ZrTaC2 (P-3m1) by PET-OMat-S (machine-learned potential) → incompressibility 259 GPa
B3 Ta3 W1 (#160), under an applied pressure of 12 GPa by GGA-PBEsol → DOS within ~0.2 eV of EF 0.406 states/eV per atom